compound & symmetry & system & method & remark & result \\
\hline
Ca₂AsCl & P3m1, No. 156 & neutral Ca monovacancy (VCa) (4-fold site), (0001) biaxial strain ε = +1.5% (indexed on the ordered crystal's axes), 36 atoms per cell & HSEsol & doubtful & computed largest gap near EF 1.415 eV; cell spin magnetic moment 2 Bohr magnetons \\
double perovskite ReCoSr₂O₆ & - & Sr-site Y (YSr), 10% Y substitution & DFT-PBE & - & a 5.595 angstrom; cell length c 7.944 angstrom; average bond length at the dopant site (12 nearest neighbors) 2.735 angstrom; change in cell volume per atom -0.457 % \\
PbCsBr₂Cl & P4/mmm, No. 123 & - & MACE-MPA-0 (machine-learned potential) & - & volume per atom 41.6 Å^3/atom \\
Si₂As₂O(010) & Cmc2₁, No. 36 & film thickness 12.6 Å & HSE06@PBE & - & electron affinity (EA) 4.18 eV \\
CsCl-type AuMg & - & Au-site Pd (PdAu), 1/16 substitution & DFT-r2SCAN & doubtful & substitution energy E_sub -0.30 eV \\
Mg₃Cd₃S₄Se₂ & P3m1, No. 156 & - & SevenNet-0 (machine-learned potential) & - & shear modulus (VRH average) 11.83 GPa; Hill Young's modulus EH 32.81 GPa; elastic constant C11 68.86 GPa; elastic constant C12 41.05 GPa; elastic constant C13 33.82 GPa; elastic constant C33 81.94 GPa \\
Mo₂S₃Te & P3m1, No. 156 & neutral Mo-on-Te antisite (MoTe), simulation box of 24 atoms & rVV10 & - & average displacement of first-nearest-neighbor atoms away from the defect site -0.059 angstrom; maximum change in position of a host atom 0.079 angstrom \\
Ti3MoSi2C6 & C2 & (100) surface, 4.8 Å film & DFT-PBEsol & - & electronic density of states near the Fermi level (within about 0.2 eV) 0.317 states/eV per atom \\
Co₂NiSiGe(112̄0) & P6̄m2, No. 187 & film thickness 5.7 Å & DFT-PBE & - & work function Φ 4.86 eV \\
PdPt2Ni3Ge2Si & Pm & - & PET-OMat-S (machine-learned potential) & - & formation energy per atom -0.44 eV per atom \\
CoAg & R-3m & (10-10) surface, 6.2 Å film & DFT-PBEsol & - & magnetic moment 0.87 Bohr magnetons per atom \\
Y2Sc2InN5 & C2/m & neutral N vacancy (next to 2 In, 1 Sc and 3 Y), 30-atom cell, from the pure elements & DFT-r2SCAN & - & formation energy E_f 2.93 eV \\